DFT results

Crystal  Symmetry  System  Method  Theoretical band gap [eV]
orthorhombic ordered InSe0.5S0.5  Pmn21  -  PBEsol  0.55
ThTe3  -  2D slab  PBEsol  0.57
In2GaAlSe6  Cm  -  HSE06@PBE  1.25
monoclinic OsRuAl4  C2/m  -  MS2  0.16